First-principles data

vanadium(III) chloride (R-3) by PBE -> density 2.31 g/cm³, decomposition energy ΔEd (compound minus competing phases) -38 meV/atom, cohesive energy Ec 3.72 eV atom⁻¹, electronic DOS g(EF) 0.65 per eV per atom
ZnAs (Pbca) by r2SCAN -> density 6.00 g/cm³, decomposition energy ΔEd (compound minus competing phases) 23 meV/atom, cohesive energy Ec 2.37 eV atom⁻¹